At the DFT-PBEsol level, tetragonal C₅GeSi₄ in I4̄ (keeping the SnSi₄C₅ lattice) shows an average distance from each atom to its closest neighbor of 1.931 Å and an average Ge-site bond length (4 nearest neighbors) of 2.011 Å. According to DFT-PBEsol, merenskyite (PdTe₂) (under +2.25% shear between [11̄00] and [0001]) has an average distance from each atom to its closest neighbor of 2.688 Å, a smallest first-neighbour distance of tellurium of 2.688 Å and a longest center-to-vertex distance in the Te coordination polyhedron of 2.702 Å. At the DFT-PBEsol level, cubic AlCu in Pm3̄m (keeping the NiAl lattice) shows an average distance from each atom to its closest neighbor of 2.480 Å and an average Cu-site bond length (8 nearest neighbors) of 2.480 Å. According to PBE+D3(BJ), trigonal AuBr₂In in P3m1 (keeping the AgAuBr₂ lattice) has an average distance from each atom to its closest neighbor of 2.813 Å and an average In-site bond length (7 nearest neighbors) of 3.169 Å. At the DFT-PBE level, a freestanding sheet of Mg₃O₄Sn shows an average distance from each atom to its closest neighbor of 2.044 Å, a distance between the outermost atomic planes of 4.368 Å, a cell length a of 3.739 Å, a b lattice parameter of 4.128 Å and an average Mg-site bond length (5 nearest neighbors) of 2.103 Å. At the PBE+D3(BJ) level, trigonal SeTeV in P3m1 (keeping the MoSeTe lattice) shows an average distance from each atom to its closest neighbor of 2.567 Å and an average V-site bond length (6 nearest neighbors) of 2.586 Å. At the DFT-r2SCAN level, a freestanding sheet of S₂W (keeping the WSe₂ lattice) shows an average distance from each atom to its closest neighbor of 2.442 Å, a distance between the outermost atomic planes of 3.035 Å and an average S-site bond length (3 nearest neighbors) of 2.442 Å. According to DFT-PBEsol, Ba2SrZr3O9 in Amm2 (on the lattice of Ba2SrTi3O9) has an average distance from each atom to its closest neighbor of 2.127 Å and an average Zr-site bond length (6 nearest neighbors) of 1.985 Å. At the rev-vdW-DF2 level, rhombohedral S₂SnZn in R3m (under biaxial strain of +2.4% in the (0001) plane, other dimensions fixed) shows an average distance from each atom to its closest neighbor of 2.468 Å, a smallest first-neighbour distance of sulfur of 2.293 Å and a longest center-to-vertex distance in the S coordination polyhedron of 2.642 Å. At the r2SCAN+D3(BJ) level, monoclinic HfSe₂Te₂Zr in P2/m (uniaxial strain ∥ [001]: +2.4%, transverse dimensions constant) shows an average distance from each atom to its closest neighbor of 2.755 Å, a smallest first-neighbour distance of tellurium of 2.879 Å and a longest center-to-vertex distance in the Te coordination polyhedron of 2.920 Å. According to DFT-PBEsol, delta-NW (under +1.8% shear between [112̄0] and [0001]) has an average distance from each atom to its closest neighbor of 2.168 Å, a smallest first-neighbour distance of nitrogen of 2.168 Å and a longest center-to-vertex distance in the N coordination polyhedron of 2.202 Å. According to rev-vdW-DF2, trigonal PtSe₂Te₄W₂ in P3m1 (keeping the Cr₂PtSe₂Te₄ lattice) has an average distance from each atom to its closest neighbor of 2.662 Å and an average W-site bond length (6 nearest neighbors) of 2.695 Å. According to DFT-PBE, tetragonal AlO₄V in I4̄m2 (keeping the GaVO₄ lattice) has an average distance from each atom to its closest neighbor of 1.905 Å and an average Al-site bond length (4 nearest neighbors) of 1.922 Å. At the DFT-PBEsol level, rhombohedral CCrNZr in R3m (under biaxial strain of -1.5% in the (0001) plane, other dimensions fixed) (remark: not the ground state) shows an average distance from each atom to its closest neighbor of 2.113 Å, a smallest first-neighbour distance of carbon of 2.052 Å and a longest center-to-vertex distance in the C coordination polyhedron of 2.263 Å. At the DFT-PBEsol level, a freestanding sheet of HfS₃Se₃W₂ (+0.5% in-plane biaxial strain) shows an average distance from each atom to its closest neighbor of 2.461 Å, a distance between the outermost atomic planes of 3.493 Å, a smallest first-neighbour distance of tungsten of 2.360 Å and a longest center-to-vertex distance in the W coordination polyhedron of 2.586 Å. According to DFT-r2SCAN, cubic InO₆Sr₂V in Fm3̄m (keeping the Sr₂InTaO₆ lattice) has an average distance from each atom to its closest neighbor of 2.135 Å and an average V-site bond length (6 nearest neighbors) of 1.910 Å. According to DFT-PBEsol, cubic Cs₂F₆Pd in Fm3̄m (keeping the Rb₂PdF₆ lattice) has an average distance from each atom to its closest neighbor of 2.171 Å and an average Cs-site bond length (12 nearest neighbors) of 3.034 Å. According to DFT (LDA), Mg2ZnO3 in P-3m1 (+2% biaxial strain in the (0001) plane, other dimensions held) has an average distance from each atom to its closest neighbor of 2.111 Å, a smallest first-neighbour distance of oxygen of 2.103 Å and a longest center-to-vertex distance in the O coordination polyhedron of 2.137 Å. According to DFT-PBEsol, PtNiSi2 in P21 (+3% biaxial strain in the (001) plane, other dimensions held) has an average distance from each atom to its closest neighbor of 2.371 Å, a smallest first-neighbour distance of platinum of 2.422 Å and a longest center-to-vertex distance in the Pt coordination polyhedron of 2.935 Å. According to DFT-PBEsol, cubic CdNi₂O₄ in Fd3̄m (keeping the ZnNi₂O₄ lattice) has an average distance from each atom to its closest neighbor of 1.913 Å and an average Cd-site bond length (4 nearest neighbors) of 2.051 Å. At the DFT-PBE level, cubic C₆CsW₂ in Fd3̄m (keeping the CsW₂O₆ lattice) shows an average distance from each atom to its closest neighbor of 2.121 Å and an average C-site bond length (2 nearest neighbors) of 1.989 Å. According to DFT (LDA), Ru2NiCu in Cm (on the lattice of Co2NiCu) has an average distance from each atom to its closest neighbor of 2.373 Å and an average Ru-site bond length (12 nearest neighbors) of 2.446 Å. At the DFT-r2SCAN level, wurtzite AlSb in P63mc (-2.25% uniaxial strain along [0001], other dimensions held) shows an average distance from each atom to its closest neighbor of 2.649 Å, a smallest first-neighbour distance of antimony of 2.649 Å and a longest center-to-vertex distance in the Sb coordination polyhedron of 2.660 Å. At the DFT-PBE level, cubic Mn₂SnW in Fm3̄m (under biaxial strain of +3.6% in the (001) plane, other dimensions fixed) shows an average distance from each atom to its closest neighbor of 2.702 Å, a smallest first-neighbour distance of manganese of 2.702 Å and a longest center-to-vertex distance in the Mn coordination polyhedron of 2.702 Å.